{"compound": "sodium indium plutonium fluoride (Na2InPuF8)", "space_group": "Pmmm", "method": "r2SCAN meta-GGA", "plutonium site moment [Bohr magnetons]": 4.44}
{"compound": "copper fluoride (Cu2F3)", "space_group": "Imm2", "method": "r²SCAN+U", "copper site moment [Bohr magnetons]": 0.42}